First-principles data

We ran r²SCAN on a Zn atom (bonded to 5 O; to 4 O without the defect; 2.65 Å from the defect) at interstitial H (charge -1; as a hydroxyl; nearest metals Zn at 2.7 Å, In at 2.7 Å, Ga at 3.0 Å, Ga at 3.1 Å and In at 3.2 Å) in InGaZnO4 in a low-density amorphous state at 5.24 g/cm³ (remark: not checked against measurements; a learned potential made the glass; metals trap two of the electrons, and in HSE06 such forms are almost never as stable as charge +1; includes a lasting rearrangement of the glass; without the cell's charged background, about 0.2 eV higher per unit of positive charge; with the core hole its sign may differ) and found that its ΔEB(Zn 1s, initial state) with respect to the pristine-film Zn average is -0.24 eV and its ΔEB(Zn 1s, initial state) with respect to the same site in the defect-free cell is -0.14 eV.